Computed values

We ran GGA-PBEsol on AsGaIn2N2 [Imm2] and found that its volume is 17.4 Å³ per atom.